B20 cobalt monosilicide, Mn replacing Co / GGA-PBEsol (remark: not checked against measurements) / ΔE^f (hydrostatic, ΔV/V$_{0}$ = -1.5%): 37 meV / ΔE^f (hydrostatic, ΔV/V$_{0}$ = +1.5%): -37 meV / formation energy shift under -2% in-plane biaxial strain on (001): 64 meV / formation energy shift under +2% in-plane biaxial strain on (001): -57 meV / strain-induced shift in formation energy, uniaxial stress along [100], ε = -1%: 11 meV / strain-induced shift in formation energy, uniaxial stress along [100], ε = +1%: -10 meV
body-centered cubic tantalum metal, Be substitutional / GGA-PBEsol (remark: this method missed its lab check) / ΔE^f (hydrostatic, ΔV/V$_{0}$ = -1.5%): -129 meV / ΔE^f (hydrostatic, ΔV/V$_{0}$ = +1.5%): 120 meV / formation energy shift under -2% in-plane biaxial strain on (110): -221 meV / formation energy shift under +2% in-plane biaxial strain on (110): 100 meV / strain-induced shift in formation energy, uniaxial stress along [100], ε = -1%: -29 meV / strain-induced shift in formation energy, uniaxial stress along [100], ε = +1%: 15 meV
zincblende boron nitride, C replacing B neighboring a B vacancy, lowest-energy configuration for each charge state / HSE (remark: not checked against measurements) / variation in defect formation energy with Fermi level at the top of the valence band, charge state -2, isotropic volume change of -1.5%: 44 meV / variation in defect formation energy with Fermi level at the top of the valence band, charge state -2, isotropic volume change of +1.5%: -56 meV / ΔE$_{f}$ at -2% biaxial strain in the (001) plane, lowest-energy defect orientation, q = -2, E$_{F}$ = E$_{VBM}$: -189 meV / ΔE$_{f}$ at +2% biaxial strain in the (001) plane, lowest-energy defect orientation, q = -2, E$_{F}$ = E$_{VBM}$: -574 meV / change in defect formation energy at -1% strain under uniaxial stress along [110] for charge state -2, most favorable orientation, Fermi level at the VBM: -94 meV / change in defect formation energy at +1% strain under uniaxial stress along [110] for charge state -2, most favorable orientation, Fermi level at the VBM: -152 meV
monoclinic hafnia, Hf vacancy, lowest-energy configuration for each charge state / HSE (remark: a doubtful state; not checked against measurements) / variation in defect formation energy with Fermi level at the top of the valence band, charge state -4, isotropic volume change of -1.5%: 200 meV / variation in defect formation energy with Fermi level at the top of the valence band, charge state -4, isotropic volume change of +1.5%: -172 meV / strain-induced shift in formation energy under -2% in-plane biaxial strain on (001), q = -4, E$_{F}$ = E$_{VBM}$: 619 meV / strain-induced shift in formation energy under +2% in-plane biaxial strain on (001), q = -4, E$_{F}$ = E$_{VBM}$: -581 meV / formation energy relative to the unstrained crystal at -1% strain under [100] uniaxial stress, charge -4, Fermi energy at the valence band edge: 195 meV / formation energy relative to the unstrained crystal at +1% strain under [100] uniaxial stress, charge -4, Fermi energy at the valence band edge: -205 meV
silicon-I, Al substitutional neighboring a N substitutional, lowest-energy configuration for each charge state / HSE (remark: a charge isn't stable at this strain) / variation in defect formation energy with Fermi level at the top of the valence band, charge state -1, isotropic volume change of -1.5%: -139 meV / ΔE$_{f}$ at -2% biaxial strain in the (001) plane, lowest-energy defect orientation, q = -1, E$_{F}$ = E$_{VBM}$: -443 meV
α-quartz silicon dioxide, C replacing Si neighboring P replacing Si, lowest-energy configuration for each charge state / HSE (remark: not checked against measurements) / variation in defect formation energy with Fermi level at the top of the valence band, charge state +1, isotropic volume change of -1.5%: -85 meV / variation in defect formation energy with Fermi level at the top of the valence band, charge state +1, isotropic volume change of +1.5%: 89 meV / strain-induced shift in formation energy under -2% in-plane biaxial strain on (001), q = +1, E$_{F}$ = E$_{VBM}$: -229 meV / strain-induced shift in formation energy under +2% in-plane biaxial strain on (001), q = +1, E$_{F}$ = E$_{VBM}$: 232 meV / change in defect formation energy at -1% strain under uniaxial stress along [100] for charge state +1, most favorable orientation, Fermi level at the VBM: -82 meV / change in defect formation energy at +1% strain under uniaxial stress along [100] for charge state +1, most favorable orientation, Fermi level at the VBM: 36 meV
cubic diamond (carbon), Ge substitutional, lowest-energy configuration for each charge state / HSE / change in defect formation energy at -1.5% volumetric strain under hydrostatic deformation, charge state 0: 483 meV / change in defect formation energy at +1.5% volumetric strain under hydrostatic deformation, charge state 0: -471 meV / formation energy at -2% (001) biaxial strain relative to the unstrained crystal, q = 0: 1143 meV / formation energy at +2% (001) biaxial strain relative to the unstrained crystal, q = 0: -1096 meV / ΔE$_{f}$ (q = 0) at -1% strain under uniaxial stress along [110]: 279 meV / ΔE$_{f}$ (q = 0) at +1% strain under uniaxial stress along [110]: -275 meV
zincite (zinc(II) oxide), interstitial N, lowest-energy configuration for each charge state / HSE (remark: not checked against measurements) / change in defect formation energy at -1.5% volumetric strain under hydrostatic deformation, charge state 0: 166 meV / change in defect formation energy at +1.5% volumetric strain under hydrostatic deformation, charge state 0: -162 meV / formation energy at -2% (001) biaxial strain relative to the unstrained crystal, q = 0: 256 meV / formation energy at +2% (001) biaxial strain relative to the unstrained crystal, q = 0: -263 meV / E$_{form}$(ε = -1%) − E$_{form}$(ε = 0), uniaxial σ ∥ [100], q = 0, lowest-energy orientation: 12 meV / E$_{form}$(ε = +1%) − E$_{form}$(ε = 0), uniaxial σ ∥ [100], q = 0, lowest-energy orientation: -49 meV
cuprite (copper(I) oxide), Cl replacing O neighboring interstitial H, lowest-energy configuration for each charge state / HSE (remark: the supercell may bias an open shell's anisotropy; not checked against measurements) / variation in defect formation energy with Fermi level at the top of the valence band, charge state +1, isotropic volume change of -1.5%: 112 meV / variation in defect formation energy with Fermi level at the top of the valence band, charge state +1, isotropic volume change of +1.5%: -124 meV / ΔE$_{f}$ at -2% biaxial strain in the (001) plane, lowest-energy defect orientation, q = +1, E$_{F}$ = E$_{VBM}$: 73 meV / ΔE$_{f}$ at +2% biaxial strain in the (001) plane, lowest-energy defect orientation, q = +1, E$_{F}$ = E$_{VBM}$: 32 meV / change in defect formation energy at -1% strain under uniaxial stress along [110] for charge state +1, most favorable orientation, Fermi level at the VBM: 4 meV / change in defect formation energy at +1% strain under uniaxial stress along [110] for charge state +1, most favorable orientation, Fermi level at the VBM: -24 meV
wurtzite AlN (P63mc), Li on Al's site next to Ti on Al's site, in its lowest form at each charge / HSE (remark: not checked against measurements) / variation in defect formation energy with Fermi level at the top of the valence band, charge state -1, isotropic volume change of -1.5%: 97 meV / variation in defect formation energy with Fermi level at the top of the valence band, charge state -1, isotropic volume change of +1.5%: -104 meV / strain-induced shift in formation energy under -2% in-plane biaxial strain on (001), q = -1, E$_{F}$ = E$_{VBM}$: 487 meV / strain-induced shift in formation energy under +2% in-plane biaxial strain on (001), q = -1, E$_{F}$ = E$_{VBM}$: -572 meV / change in defect formation energy at -1% strain under uniaxial stress along [100] for charge state -1, most favorable orientation, Fermi level at the VBM: 89 meV / change in defect formation energy at +1% strain under uniaxial stress along [100] for charge state -1, most favorable orientation, Fermi level at the VBM: -113 meV
hcp Ru (P63/mmc), Sb on Ru's site / GGA-PBEsol (remark: this method missed its lab check) / ΔE^f (hydrostatic, ΔV/V$_{0}$ = -1.5%): 188 meV / ΔE^f (hydrostatic, ΔV/V$_{0}$ = +1.5%): -185 meV / formation energy shift under -2% in-plane biaxial strain on (001): 273 meV / formation energy shift under +2% in-plane biaxial strain on (001): -277 meV / strain-induced shift in formation energy, uniaxial stress along [100], ε = -1%: 48 meV / strain-induced shift in formation energy, uniaxial stress along [100], ε = +1%: -51 meV
β-Ga2O3 (C2/m), C on O's site next to interstitial Li, in its lowest form at each charge / HSE (remark: not checked against measurements) / variation in defect formation energy with Fermi level at the top of the valence band, charge state -1, isotropic volume change of -1.5%: 254 meV / variation in defect formation energy with Fermi level at the top of the valence band, charge state -1, isotropic volume change of +1.5%: -248 meV / strain-induced shift in formation energy under -2% in-plane biaxial strain on (001), q = -1, E$_{F}$ = E$_{VBM}$: 563 meV / strain-induced shift in formation energy under +2% in-plane biaxial strain on (001), q = -1, E$_{F}$ = E$_{VBM}$: -622 meV / formation energy relative to the unstrained crystal at -1% strain under [100] uniaxial stress, charge -1, Fermi energy at the valence band edge: 147 meV / formation energy relative to the unstrained crystal at +1% strain under [100] uniaxial stress, charge -1, Fermi energy at the valence band edge: -148 meV
Cu (Fm-3m), Ga on Cu's site / GGA-PBEsol (remark: this method missed its lab check) / ΔE^f (hydrostatic, ΔV/V$_{0}$ = -1.5%): 46 meV / ΔE^f (hydrostatic, ΔV/V$_{0}$ = +1.5%): -44 meV / formation energy shift under -2% in-plane biaxial strain on (111): 68 meV / formation energy shift under +2% in-plane biaxial strain on (111): -87 meV / strain-induced shift in formation energy, uniaxial stress along [100], ε = -1%: 2 meV / strain-induced shift in formation energy, uniaxial stress along [100], ε = +1%: -8 meV
wurtzite GaN (P63mc), Ti on Ga's site, in its lowest form at each charge / HSE (remark: not checked against measurements) / variation in defect formation energy with Fermi level at the top of the valence band, charge state +1, isotropic volume change of -1.5%: 32 meV / variation in defect formation energy with Fermi level at the top of the valence band, charge state +1, isotropic volume change of +1.5%: -30 meV / strain-induced shift in formation energy under -2% in-plane biaxial strain on (001), q = +1, E$_{F}$ = E$_{VBM}$: 156 meV / strain-induced shift in formation energy under +2% in-plane biaxial strain on (001), q = +1, E$_{F}$ = E$_{VBM}$: -28 meV / change in defect formation energy at -1% strain under uniaxial stress along [100] for charge state +1, most favorable orientation, Fermi level at the VBM: 63 meV / change in defect formation energy at +1% strain under uniaxial stress along [100] for charge state +1, most favorable orientation, Fermi level at the VBM: 8 meV
orthorhombic Si$_{2}$N$_{2}$O (disilicon dinitride oxide) (Cmc2$_{1}$, no. 36), P replacing Si, lowest-energy configuration for each charge state / HSE (remark: not checked against measurements) / variation in defect formation energy with Fermi level at the top of the valence band, charge state +1, isotropic volume change of -1.5%: -105 meV / variation in defect formation energy with Fermi level at the top of the valence band, charge state +1, isotropic volume change of +1.5%: 99 meV / strain-induced shift in formation energy under -2% in-plane biaxial strain on (001), q = +1, E$_{F}$ = E$_{VBM}$: -258 meV / strain-induced shift in formation energy under +2% in-plane biaxial strain on (001), q = +1, E$_{F}$ = E$_{VBM}$: 215 meV / formation energy relative to the unstrained crystal at -1% strain under [100] uniaxial stress, charge +1, Fermi energy at the valence band edge: -57 meV / formation energy relative to the unstrained crystal at +1% strain under [100] uniaxial stress, charge +1, Fermi energy at the valence band edge: 58 meV
monoclinic zirconium dioxide, C replacing O neighboring interstitial H, lowest-energy configuration for each charge state / HSE (remark: not checked against measurements) / variation in defect formation energy with Fermi level at the top of the valence band, charge state +3, isotropic volume change of -1.5%: 196 meV / variation in defect formation energy with Fermi level at the top of the valence band, charge state +3, isotropic volume change of +1.5%: -191 meV / strain-induced shift in formation energy under -2% in-plane biaxial strain on (001), q = +3, E$_{F}$ = E$_{VBM}$: -232 meV / strain-induced shift in formation energy under +2% in-plane biaxial strain on (001), q = +3, E$_{F}$ = E$_{VBM}$: -57 meV / formation energy relative to the unstrained crystal at -1% strain under [100] uniaxial stress, charge +3, Fermi energy at the valence band edge: 63 meV / formation energy relative to the unstrained crystal at +1% strain under [100] uniaxial stress, charge +3, Fermi energy at the valence band edge: -57 meV